Formula, System, Theory, Remark, Initial-state C 1s core-level binding energy shift relative to the pristine crystal for an atom 4.4 Å from the defect center (higher value of 2 inequivalent site types at that distance) [eV], "Initial-state C 1s BE shift vs. pristine bulk (one atom, 4.6 Å from defect center) [eV]"
4H-silicon carbide, "pair made of a carbon-site vacancy and a substitutional fluorine impurity at the carbon site, 4H polytype, charge +3, on the C site with 4 Si at 1.89 Å and the C site with 4 Si at 1.88 to 1.90 Å", r2SCAN meta-GGA, such values missed their lab check, 1.33, 1.09